Calculated properties

ScCoTiSi2 [C2/m], neutral Si vacancy defect (VSi) (3-fold site), 30-atom supercell, referenced to the pure elements | DFT-PBEsol | defect formation energy 3.54 eV
RbNaO [P4/nmm], neutral Rb vacancy defect (VRb), 24-atom supercell, referenced to the pure elements | MACE-MPA-0 (machine-learned potential) | defect formation energy 0.20 eV
Ba2MgAu4Zn3 [P-4m2], neutral Au vacancy defect (VAu) (site 3 of 3), 30-atom supercell, referenced to the pure elements | DFT-HSE06 (remark: doubtful: it includes the strain energy of another functional's geometry) | defect formation energy 1.56 eV
K2NaCdF6 [I4/m], neutral H interstitial, 30-atom cell, from the pure elements | DFT-PBEsol | defect formation energy -3.39 eV
BaZnGa [P63/mmc], neutral Ga vacancy, 24-atom cell, from the pure elements | PET-OMAD-S (machine-learned potential) | defect formation energy 0.96 eV
BaAu2Ga2 [I4/mmm], neutral Ga vacancy defect (VGa), 25-atom supercell, referenced to the pure elements | DFT-HSE06 (remark: doubtful: it includes the strain energy of another functional's geometry) | defect formation energy 0.84 eV
Ag3SbF12 [P-1], neutral F interstitial, 32-atom cell, from the pure elements | MS-B86bl (remark: doubtful: it includes the strain energy of another functional's geometry) | defect formation energy 0.65 eV
PbSn2SSe2 [I4/mmm], neutral S vacancy defect (VS), 30-atom supercell, referenced to the pure elements | DFT-r2SCAN | defect formation energy 2.47 eV
Cs2NaYCl6 [Fm-3m], neutral H interstitial, 30-atom cell, from the pure elements | MACE-MPA-0 (machine-learned potential) | defect formation energy 2.50 eV
Ca2NiAgC [P4/mmm], neutral C-on-Ni antisite, 30-atom cell, from the pure elements | DFT (LDA) (remark: doubtful: it includes the strain energy of another functional's geometry) | defect formation energy 0.97 eV
W2CrSe4Te2 [P3m1], neutral Cr vacancy defect (VCr), 36-atom supercell, referenced to the pure elements | r2SCAN+rVV10 (remark: doubtful) | defect formation energy -0.40 eV
Ba2ZnGa3Al4 [P-4m2], neutral Al vacancy defect (VAl) (site 2 of 3), 30-atom supercell, referenced to the pure elements | PET-OMAD-S (machine-learned potential) | defect formation energy 1.03 eV
ZnMnSiO5 [P-1], neutral Mn antisite on the Zn site (MnZn), 32-atom supercell, referenced to the pure elements | DFT-r2SCAN (remark: not the ground state) | defect formation energy -0.86 eV
Zr2SnSiTe2 [P-4m2], neutral Sn vacancy defect (VSn), 24-atom supercell, referenced to the pure elements | N12 | defect formation energy 2.57 eV
InGa4As5 [Cm], neutral As vacancy (site 2 of 5), 30-atom cell, from the pure elements | optB88-vdW (remark: doubtful: it includes the strain energy of another functional's geometry) | defect formation energy 2.54 eV
BaLaTi2O5 [P4/mmm], neutral native La interstitial (La_i), 36-atom supercell, referenced to the pure elements | r2SCAN-L (remark: doubtful: it includes the strain energy of another functional's geometry) | defect formation energy 8.13 eV
Sr2ZrTiO6 [I4/m], neutral Ti-on-Sr antisite, 30-atom cell, from the pure elements | SevenNet-l3i5 (machine-learned potential) | defect formation energy 2.65 eV
La2Pt4GeSi3 [P-4m2], neutral Si vacancy defect (VSi) (5-fold site), 30-atom supercell, referenced to the pure elements | DFT-r2SCAN | defect formation energy 2.50 eV
FeRh2Co [I-4m2], neutral Rh vacancy defect (VRh) (site 2 of 2), 32-atom supercell, referenced to the pure elements | DFT-r2SCAN (remark: doubtful) | defect formation energy 1.64 eV
Cd4Zn2Se5Te [P3m1], neutral Zn-on-Cd antisite (site 3 of 4), 36-atom cell, from the pure elements | r2SCAN+D4 (remark: doubtful: it includes the strain energy of another functional's geometry) | defect formation energy -0.24 eV
SrIn2SnO6 [R3], neutral In vacancy defect (VIn) (site 2 of 2), 40-atom supercell, referenced to the pure elements | DFT-r2SCAN | defect formation energy 8.83 eV
RuFeP4 [P2/m], neutral Fe vacancy, 24-atom cell, from the pure elements | DFT-PBEsol | defect formation energy 4.05 eV
Si11C [P-4m2], neutral Si vacancy defect (VSi) (site 5 of 6), 48-atom host supercell, Si-rich regime | SCAN (remark: doubtful: it includes the strain energy of another functional's geometry) | defect formation energy 3.56 eV
TlIn4I5 [R-3m], neutral In vacancy defect (VIn) (site 1 of 2), 30-atom supercell, referenced to the pure elements | MS0 (remark: doubtful: it includes the strain energy of another functional's geometry) | defect formation energy 0.62 eV